DFT results

[SCAN+rVV10] Ni2CuGa in P4/mmm: average volume per atom = 11.1 Å³/atom
[vdW-DF-C09] KNbS2 in P-6m2: hole effective mass (harmonic mean over directions) = 0.516 mₑ, G_Hill = 50.97 GPa, Hill Young's modulus EH = 126.7 GPa, C11 = 148.8 GPa, C12 = 55.41 GPa
[r2SCAN+D4+SOC] SiCl2F3I in Cmce, No. 64: average electron effective mass = 1.80 mₑ
[r2SCAN] La4PdO7 in C2/m, No. 12, -1.5% uniaxial strain along [100] (remark: doubtful): average electron effective mass = 0.48 mₑ